HSE06 with r2SCAN's spin-orbit shift run on 2D heterostructure SiH/BiTeCl (remark: unreliable, as it has next to no gap) finished: calculated band gap E_g of SiH = 2.91 eV